First-principles data

rev-vdW-DF2//r²SCAN+rVV10 gives the reaction Zr(NMe2)4 → C8H23N4Zr* + H* (by C-H scission; Zr(NMe2)4 = tetrakis(dimethylamido)zirconium) at a full inhibitor layer of acetylacetone (enol) (bound by Hacac → C5H7O2* + ½ H2; 2.7 per nm²), less one molecule per cell, on clean (110) surface of tungsten (1.48 nm² supercell) (remark: not checked against measurements) a transition-state level, with the zero of energy at the separated reactants of -0.32 eV, a reaction barrier from the adsorbed state of 0.26 eV, a ΔE_TS = E_TS(with inhibitor) − E_TS(without inhibitor), best site on each surface of 2.89 eV and a ΔE_r for forming the adsorbed products from the non-interacting reactants of -1.34 eV. HISS gives an O vacancy in amorphous In-Ga-Zn oxide (In:Ga:Zn = 3:1:2) (remark: a learned potential made the glass; not checked against measurements) a σ(E_m) for long-range migration from the deepest site, over samples, q = +2 of 0.29 eV. r²SCAN+rVV10 gives a free-standing (110) film of 8 cation layers cut from zinc blende (F-43m) ZnO (Miller indices referred to a 4.5 × 4.5 × 4.5 Å cell, clean surface) (remark: this method missed its lab check) a cation interlayer relaxation Δd_1,2 vs. bulk (counted from the surface inward, top and bottom averaged) of -17.8 %, a cation interlayer relaxation Δd_2,3 vs. bulk (counted from the surface inward, top and bottom averaged) of 4.9 %, a cation interlayer relaxation Δd_3,4 vs. bulk (counted from the surface inward, top and bottom averaged) of -2.3 % and a cation interlayer relaxation Δd_4,5 vs. bulk (counted from the surface inward, top and bottom averaged) of 1.8 %. r²SCAN + T-matrix and Boltzmann transport predicts that Ge on the P site (Ge_{P}) in c-boron monophosphide (N_defect = 1e20 cm^-3, charge state -1, free-carrier scattering omitted) (remark: this method missed its lab check on dopants that give free carriers) has a phonon thermal conductivity degradation (T = 300 K) of 58 % and an excess thermal resistivity at room temperature of 3.0 m K/kW. DD-PBE0 gives F on O's site in amorphous InGaZnO4 of low density (5.24 g/cm³) (at an O site originally bonded to Zn at 1.86 Å, Zn at 1.89 Å, In at 2.05 Å, Fermi level at the conduction band minimum, against ½F2 and ½O2) (remark: a learned potential made the glass; not checked against measurements; one site in one model) a defect formation energy, q = +1 of -0.40 eV. transition-state theory on r²SCAN+rVV10 (no better than guessing on published processes) predicts that the initial uptake of HfCl4 after the inhibitor CF3COOH (100 Pa; a layer with a one-molecule gap in each cell wherever it stays) on pair of bare Cu(111) and, as its reference, amorphous SiO2 with 4.1 OH/nm² (precursor partial pressure 10 Pa) (remark: this method missed its lab check on sticking probabilities; first steps on ideal surfaces, not a film's selectivity; one patch of a glass that a learned potential made; the slab has a lower form; this approach missed its lab check on selectivity; uptake on Cu(111) is rough) has a log10[uptake rate on Cu(111) / uptake rate on SiO2] at 150 °C of -0.1. PBE0-D3(BJ)//ωB97X-D3(BJ) gives the reactant complex of the gas-phase reaction Hf(N(CH3)2)4 + SiH3NHSiH3 → Hf(N(SiH3)2)(N(CH3)2)3 + HN(CH3)2 (singlet; second reactant: a molecular model of an imide bridge; surface modeled: silicon nitride) (remark: not checked against measurements) a ΔH_298 with respect to the isolated reactants of -40.9 kJ/mol. ωB97M-V/SMD//B3LYP-D4 gives Ge-O bond breaking by HCl(aq) in a cluster model of germanium (GeH(GeH3)2-OH) (associative mechanism, 3 additional explicit waters, preformed etchant complex at 1 mol/L) (remark: this method missed its lab check; the change with temperature is unreliable) a maximum Gibbs energy rise from the reactants or any minimum to a later transition state at 80 °C of 29.4 kJ/mol and a base-10 logarithm of the per-bond Eyring rate in s⁻¹ at 80 °C and a pre-associated etchant concentration of 1 mol L⁻¹ of 8.5. optB88-vdW//r²SCAN+rVV10 predicts that the reaction O-[C3H9Si]* + Ru(EtCp)2 → O-Ru(EtCp)* + [C3H9Si]EtCp (Ru(EtCp)2 = bis(ethylcyclopentadienyl)ruthenium) at a full inhibitor layer of (dimethylamino)trimethylsilane (bound by SiMe3(NMe2) + H* → SiC3H9* + C2H7N; 0.7 per nm²) on methylated amorphous SiO2 (a model of SiOCH), with 2.8 Si-CH3 and 1.4 OH per nm² (1.45 nm² cell) (remark: not checked against measurements; a higher saddle may lie on the way; from a constrained structure, not a true saddle; one patch of a glass that a learned potential made; the slab may have a lower form) has a transition-state level, with the zero of energy at the separated reactants of 2.76 eV and a reaction barrier from the adsorbed state of 3.74 eV. a collision-limit estimate on ωB97M-V//PBE0-D3(BJ) gives the gas-phase reaction AuMe3(NMe3) → AuMe3 + NMe3 (remark: not checked against measurements) a log10 k_∞ (s⁻¹), upper bound, 200 °C of 5.8, a log10 k_∞ (s⁻¹), upper bound, 300 °C of 8.0 and a log10 k_∞ (s⁻¹), upper bound, 400 °C of 9.6. DFT (PBEsol) gives Mn at the Σ11 (113)[1-10] symmetric tilt grain boundary in fcc Cu (substituting for Cu, 4.72 solute atoms per nm²) a magnetic moment of the Mn impurity of 3.63 μB. DFT (r2SCAN) gives interstitial Sb (Sb_{i}) diffusion in germanium-I (path: the lowest for long-range travel, charge +1) a diffusion barrier of 0.80 eV. RPBE ΔSCF on r²SCAN+rVV10 geometries gives a surface Co atom (bonded to H and 7 Si; 0.6 Å below the adsorbate-free surface's top heavy atom) beside reacted SiH(NMe2)3 (split into C6H18N3Si (on Co and Si) and H (on Co)) on bare CoSi2(111), ending in a Si-Co-Si trilayer (coverage 0.91 per nm²) (remark: its lab check passed, but had no case like this; its calibration, in a metal, may not carry over; other products may be lower) a BE(Co 2p3/2) relative to the Fermi edge with single-line experimental calibration of 778.60 eV. r²SCAN+rVV10//rev-vdW-DF2 predicts that HCO on (111)-oriented iridium with a preadsorbed MeCp density of 1.9 × 10¹⁴ cm⁻² (surface cell area 1.61 nm²) (remark: the same calculation in rev-vdW-DF2 missed its lab check on clean surfaces; the clean surface's cell may differ in width) has a ΔE_ads relative to the clean surface (positive = weaker adsorption) of 0.11 eV. RPBE + transition-state theory with r²SCAN vibrations predicts that a single silicon adatom on the silicon-terminated (211) face of CuAl2-structured Ta2Si (without surface reconstruction) (remark: the same calculation in r2SCAN missed its lab check on pure metals' adatoms; another, rearranged cut of this plane is lower; this ideal face wouldn't be stable in equilibrium) has a log10 of the defect diffusion coefficient along [-111] in cm²/s at 300 °C of -11.9. hybrid DFT (HSE06) gives CaCu5 (P6/mmm) (r2SCAN structure) a (ρ₀λ)_a, constant mean free path of 12.4 ×10⁻¹⁶ Ω m², a ρλ along the c axis at constant λ of 6.63 ×10⁻¹⁶ Ω m² and a resistivity scaling figure of merit ρλ (constant-λ approximation, from orientation-averaged σ) of 9.62 ×10⁻¹⁶ Ω m². ωB97X-D3(BJ) predicts that the gas-phase silylation TiCpCl3 + SiH4 → Ti(SiH3)Cl3 + CpH has a reacting Ti-C bond length in reactant 1 of 2.32 Å, a Mayer bond order in reactant 1 of the Ti–C bond involved in the reaction of 2.13, a first reactant's Hirshfeld charge on titanium of 0.35 e, a d(H–Si) of the reacting bond in the second reactant of 1.48 Å and a H-Si Mayer BO (reacting bond, reactant 2) of 0.96. rev-vdW-DF2 predicts that CHCHCCHCHC* → CCHCHCCHC* + H* on C49 TiSi2(021) (Si-terminated, a < c < b setting) has a C-H bond length in the transition state (breaking bond) of 1.59 Å, a transition-state imaginary-mode wavenumber with immobile slab atoms, sign dropped of 1026 cm⁻¹, a Bader charge on the adsorbate in the transition state (net) of -3.81 e and a ZPE difference between transition state and initial state of -0.18 eV. DFT (r2SCAN) predicts that an O atom (neighbours Ga at 1.85 Å (which has 4 O), Ga at 1.86 Å (5 O), Zn at 1.91 Å (4 O)) in amorphous In-Ga-Zn oxide (In:Ga:Zn = 2:1:3) (defect-free, quenched sample 1) (remark: not checked against measurements; a learned potential made the glass) has an initial-state O 1s core-level shift (CLS) from the mean O binding energy in the defect-free film of 0.23 eV. LAK on r²SCAN geometries predicts that an O atom (bonded to 2 Ga and 2 Zn; 3.51 Å from the defect) at an O vacancy holding one H (charge +1; as H on metal; the missing O was bonded to 1 Ga and 2 Zn; nearest metals Ga at 1.9 Å, Zn at 2.0 Å, Zn at 2.3 Å, In at 3.0 Å and Ga at 3.4 Å) in amorphous oxide with a metal composition of In:Ga:Zn = 5:1:3 (remark: such values missed their lab check; a learned potential made the glass) has an oxygen-17 quadrupolar coupling C_Q of 3.06 MHz. HSE06 ΔSCF on r²SCAN+rVV10 geometries gives fluorinated β-Ga2O3(010), with 2.9 terminal F and 8.7 bridging F per nm² (remark: its lab check passed, but had no case like this; the surface is metastable, as it has a lower form) an O 1s binding energy (interior line, about 5 Å deep, referenced to the vacuum level, calibrated to one measured line) of 537.91 eV. r²SCAN+rVV10 predicts that Ce-substituted Pca2₁ ZrO2, 6.25% of cation sites (film orientation (001), biaxial strain 0%, one Zr30Ce2O64 SQS, switching path: uniform, via tetragonal) has a volume per cation at the transition state of 34.45 Å³ and a theoretical band gap E_g (at the transition state) of 2.60 eV. rev-vdW-DF2 predicts that the elementary step CH2NC(CH3)NC* → CHNC(CH3)NC* + H* at the Co/Si-terminated (100) surface of CoSi (remark: this method missed its lab check) has a forward barrier E_a,fwd, referenced to the adsorbed reactant of 0.80 eV. a collision-limit estimate on PBE0-D3(BJ) predicts that the gas-phase reaction [SrBr2]2 → 2 SrBr2 (remark: not checked against measurements) has a log10 k_∞ (s⁻¹), upper bound, 200 °C of -5.4, a log10 k_∞ (s⁻¹), upper bound, 300 °C of -1.1 and a log10 k_∞ (s⁻¹), upper bound, 400 °C of 1.9.